DFT results

| Formula | Case | Functional | Result |
|---|---|---|---|
| layered hexagonal (held flat) AlN with Ca on 8.33% of the cation sites and Ti on 8.33% of the cation sites | stress-free, one quasi-random Al40Ca4Ti4N48 cell | r2SCAN+rVV10 | average QTAIM atomic charge of Al 2.52 e; average QTAIM atomic charge of Ca 1.38 e; average QTAIM atomic charge of Ti 2.07 e; average QTAIM atomic charge of N -2.38 e |
| Sc-substituted wurtzite AlN (45.8% cation-site substitution) | zero stress, one Al26Sc22N48 special quasirandom structure (SQS) | r2SCAN+rVV10 | average QTAIM atomic charge of Al 2.49 e; average QTAIM atomic charge of Sc 1.88 e; average QTAIM atomic charge of N -2.21 e |